Within r2SCAN+rVV10 with HSE06 band edges, a rubidium antisite on the terbium site (Rb_Tb) in Rb2TbScTe4 in P2/m, No. 10 (remark: further charges may be stable) is found to have a number of unpaired spins in the -1 charge state (4f electrons not counted) of 1 and a number of unpaired spins in the -2 charge state (4f electrons not counted) of 0.00. Within r2SCAN with HSE06 band edges, Si on Dy's site in cubic Dy2O3 (site 24d at 0.28 0 0.25) is found to have a number of unpaired spins in the +1 charge state (4f electrons not counted) of 0.00 and a number of unpaired spins in the 0 charge state (4f electrons not counted) of 1.